DFT results

The band of the bend of SiH bonded to three Si (6 modes per cell) at the reacting site before the step N-H* + HfCl4 → N-HfCl3* + HCl on NH<sub>2</sub>/H-terminated Si(100)-(2×1) (one of each per dimer, all NH<sub>2</sub> on the same side of the dimer row) (cell area 1.2 nm²) was studied in GGA-PBEsol, where its ω<sub>harm</sub> (intensity-weighted mean) equals 581 cm^-1.